Calculated properties

## interstitial O in loosely packed, low-density amorphous InGaZnO4 (5.24 g/cm³), site whose relaxed q = 0 state is a peroxy group, bonds in Å: first O to Ga 1.93 and In 2.28, second O to Zn 1.96 and In 2.22
DD-PBE0 results
remark: a learned potential made the glass; not checked against measurements, and a related check on crystals missed; one site in one model
charge-state transition level (2−/0) under the CBM: 1.39 eV
charge-state transition level (2−/0) referenced to the VBM: 2.28 eV

## α-quartz SiO2, boron-for-silicon substitution neighboring an aluminum-for-silicon substitution, charge -1, spin 1/2, about C1 symmetry, nucleus: Si with 4 O at 1.60 to 1.62 Å, 3.61 Å from the atom with the most spin
r²SCAN on HSE06 geometries results
remark: HSE06, which gave the structure, may spread the hole too far; the isotropic part lacks core polarization
isotropic hyperfine interaction with the ²⁹Si nucleus: 3.77 MHz
anisotropic part b of the silicon-29 hyperfine interaction (where A∥ = a + 2b): -0.67 MHz